{"compound": "Zr3S", "space_group": "P6322", "method": "DFT-r2SCAN", "volume [Å³/atom]": 21.8}
{"compound": "AuAlTi2O6", "space_group": "P4/mmm", "system": "pressure: 12 GPa", "method": "MACE-MPA-0 (machine-learned potential)", "volume [Å³/atom]": 10.4}